| Compound | Space group | Functional | Remark | Formation energy [eV atom⁻¹] | lab value |
|---|---|---|---|---|---|
| Sc2 Se1 Te2 | Cc, no. 9 | HSE | - | -1.57 | - |
| As2 Ba2 O1 Pb2 | I4/mmm, no. 139 | LAK | doubtful: it includes the strain energy of another functional's geometry | -1.02 | - |
| PbCdS2 | R-3m | PET-OMat-S (machine-learned potential) | - | -0.52 | - |
| Ag2 Mg1 Se4 | I41/a, no. 88 | WC | doubtful: it includes the strain energy of another functional's geometry | -0.27 | - |
| C2H3AgClN | P21/m | PET-OMAD-S (machine-learned potential) | doubtful: it includes the strain energy of another functional's geometry | -0.03 | - |
| Cd1 Hg1 O7 Zn5 | R3m, no. 160 | GGA-PBEsol | - | -1.18 | - |
| Al2 In1 Ir2 Ni1 Ti3 | Amm2, no. 38 | optPBE-vdW | - | -0.70 | - |
| titanium tritelluride (TiTe3) | P21/m, no. 11 | r2SCAN+D3(BJ) | - | -0.58 | - |
| Pd6 Sb1 Ta1 | P4/mmm, no. 123 | HSE | doubtful: it includes the strain energy of another functional's geometry | -0.56 | - |
| Au1 Si1 Sr1 | P-6m2, no. 187 | HSE | - | -0.61 | - |
| Sc2SnN | R-3m | r2SCAN+D3(BJ)-ATM | - | -1.46 | - |
| Ba1 Br3 Cs1 | R-3c, no. 167 | r2SCAN+rVV10 | - | -2.46 | - |
| lead(IV) oxide (PbO2) | Pnnm, no. 58 | r²SCAN | - | -0.97 | PbO2 (plattnerite, P42/mnm): formation enthalpy -274.4 kJ/mol, or -0.948 eV/atom (298.15 K) |
| L12 Fe3Ga | Pm-3m | MS-B86bl | - | -0.20 | - |
| Cs1 Li1 Rb1 Sb1 | P21/m, no. 11 | WC | doubtful: it includes the strain energy of another functional's geometry | -0.47 | - |
| Ru2 Ta1 W3 | Cmm2, no. 35 | r²SCAN | - | 0.11 | - |